Relaxed structures from a DFT study of the reaction PH2* → PH* + H* (decomposition of an adsorbed fragment; the group's H moves to a surface Si atom that is bonded to its site) at the two atoms of one dimer (Si-PH2 and bare Si) on otherwise H-covered 3C-SiC(001)-2×1

They can include metastable forms and reference structures, such as a clean host or a free molecule. Learned potentials proposed many of the starting structures, and made any amorphous part.

A slab (C48H32PSi64, net moment 1 μB), relaxed in r2SCAN+rVV10 with the first 48 atoms held:
145
Lattice="12.311 0 0 0 12.311 0 0 0 22.5" pbc="T T F"
H 1.539 1.739 6
H 4.617 1.739 6
H 7.694 1.739 6
H 10.772 1.739 6
H 1.539 4.416 6
H 4.617 4.416 6
H 7.694 4.416 6
H 10.772 4.416 6
H 1.539 7.895 6
H 4.617 7.895 6
H 7.694 7.895 6
H 10.772 7.895 6
H 1.539 10.572 6
H 4.617 10.572 6
H 7.694 10.572 6
H 10.772 10.572 6
Si 1.539 1.21 7.393
Si 4.617 1.21 7.393
Si 7.694 1.21 7.393
Si 10.772 1.21 7.393
Si 1.539 4.946 7.393
Si 4.617 4.946 7.393
Si 7.694 4.946 7.393
Si 10.772 4.946 7.393
Si 1.539 7.365 7.393
Si 4.617 7.365 7.393
Si 7.694 7.365 7.393
Si 10.772 7.365 7.393
Si 1.539 11.101 7.393
Si 4.617 11.101 7.393
Si 7.694 11.101 7.393
Si 10.772 11.101 7.393
C 0 1.539 8.399
C 3.078 1.539 8.399
C 6.156 1.539 8.399
C 9.233 1.539 8.399
C 0 4.617 8.399
C 3.078 4.617 8.399
C 6.156 4.617 8.399
C 9.233 4.617 8.399
C 0 7.694 8.399
C 3.078 7.694 8.399
C 6.156 7.694 8.399
C 9.233 7.694 8.399
C 0 10.772 8.399
C 3.078 10.772 8.399
C 6.156 10.772 8.399
C 9.233 10.772 8.399
Si 3.09 0 9.526
Si 6.143 0 9.526
Si 9.246 0 9.525
Si 12.3 0 9.526
Si 3.09 3.078 9.458
Si 6.143 3.079 9.459
Si 9.242 3.078 9.457
Si 12.3 3.076 9.453
Si 3.091 6.155 9.528
Si 6.143 6.155 9.529
Si 9.244 6.155 9.527
Si 12.299 6.156 9.523
Si 3.091 9.233 9.458
Si 6.143 9.232 9.459
Si 9.244 9.233 9.456
Si 12.301 9.235 9.454
C 1.538 3.076 10.531
C 7.691 3.082 10.54
C 1.54 9.234 10.532
C 7.693 9.231 10.537
C 1.54 -0.001 10.575
C 4.616 0 10.628
C 7.695 0.001 10.573
C 10.773 0 10.625
C 4.618 3.082 10.593
C 10.773 3.073 10.578
C 1.539 6.155 10.573
C 4.618 6.155 10.635
C 7.692 6.155 10.581
C 10.773 6.155 10.622
C 4.617 9.23 10.592
C 10.774 9.238 10.578
Si 1.539 1.551 11.622
Si 7.695 1.552 11.621
Si 1.535 4.602 11.618
Si 7.691 4.612 11.639
Si 1.538 7.707 11.62
Si 7.694 7.702 11.634
Si 1.54 10.758 11.623
Si 7.696 10.76 11.621
Si 10.773 1.55 11.714
Si 4.617 1.552 11.719
Si 4.613 4.608 11.73
Si 10.775 4.596 11.701
Si 4.615 7.703 11.729
Si 10.777 7.714 11.701
Si 4.617 10.759 11.719
Si 10.773 10.761 11.714
C 0.014 4.605 12.747
C 9.228 4.598 12.746
C 0.016 7.705 12.747
C 9.229 7.713 12.745
C 0.02 1.544 12.757
C 3.058 1.546 12.761
C 6.178 1.543 12.756
C 9.215 1.543 12.757
C 3.046 4.61 12.759
C 6.168 4.616 12.796
C 3.05 7.697 12.764
C 6.175 7.701 12.783
C 0.02 10.765 12.757
C 3.058 10.764 12.761
C 6.178 10.769 12.757
C 9.215 10.768 12.756
Si 0.347 -0.001 13.787
Si 2.729 -0.001 13.79
Si 6.506 0.001 13.788
Si 8.888 0 13.787
Si 0.344 3.078 13.8
Si 2.724 3.078 13.805
Si 6.509 3.064 13.812
Si 8.892 3.074 13.803
Si 0.312 6.154 13.773
Si 2.695 6.151 13.786
Si 6.542 6.164 13.824
Si 8.912 6.155 13.764
Si 0.345 9.232 13.801
Si 2.726 9.231 13.808
Si 6.511 9.247 13.807
Si 8.893 9.237 13.802
H 3.437 0 15.095
H 5.795 0.001 15.092
H 9.597 0 15.092
H 11.948 0 15.092
H 5.792 3.024 15.111
H 3.443 3.086 15.106
H 9.609 3.073 15.104
H 11.936 3.082 15.099
H 3.363 6.137 15.106
H 11.865 6.154 15.056
H 3.443 9.23 15.109
H 9.607 9.238 15.104
H 11.936 9.228 15.099
H 5.796 9.266 15.109
P 5.838 6.259 15.998
H 6.556 5.066 16.297
H 6.961 7.071 16.326
